{"compound": "N2H4 adsorbed on hydroxylated wurtzite ZnO(0001), with 5.6 bridging OH per nm²", "system": "coverage 0.92 per nm², intact", "method": "r²SCAN+rVV10", "remark": "the slab has an unscreened polarization field; a bond of the surface opens", "deformation energy of the surface [eV]": 1.06, "E_def(adsorbate) [eV]": 0.26, "interaction term of the adsorption energy, with adsorbate and surface in their deformed geometries [eV]": -3.00, "nonlocal correlation contribution to the adsorption energy (dispersion) [eV]": -0.22, "change in vibrational zero-point energy (ZPE) due to adsorption [eV]": 0.10, "harmonic wavenumber of the highest-frequency adsorbate mode [1/cm]": 3460}
{"compound": "SiMe3Cl adsorbed on Cu(100), with half a layer of Cl in fourfold hollows (c(2×2))", "system": "molecular adsorption, coverage 0.99 nm⁻²", "method": "r²SCAN+rVV10", "deformation energy of the surface [eV]": 0.00, "E_def(adsorbate) [eV]": 0.00, "interaction term of the adsorption energy, with adsorbate and surface in their deformed geometries [eV]": -0.36, "nonlocal correlation contribution to the adsorption energy (dispersion) [eV]": -0.30}
{"compound": "EtOH adsorbed on Ge(110), with one H on each top Ge atom", "system": "coverage 0.74 per nm², intact", "method": "r²SCAN+rVV10", "deformation energy of the surface [eV]": 0.01, "E_def(adsorbate) [eV]": 0.00, "interaction term of the adsorption energy, with adsorbate and surface in their deformed geometries [eV]": -0.27, "nonlocal correlation contribution to the adsorption energy (dispersion) [eV]": -0.14}
{"compound": "Hf(NMe2)4 adsorbed on GaAs(110), with one OH on each top Ga and one H on each top As", "system": "molecular adsorption, coverage 0.74 nm⁻²", "method": "r²SCAN+rVV10", "remark": "the surface is metastable, as it has a lower form; at best metastable, as a reacted form is lower in r2SCAN+rVV10; a bond of the surface opens", "deformation energy of the surface [eV]": 1.80, "E_def(adsorbate) [eV]": 1.46, "interaction term of the adsorption energy, with adsorbate and surface in their deformed geometries [eV]": -5.13, "nonlocal correlation contribution to the adsorption energy (dispersion) [eV]": -0.68}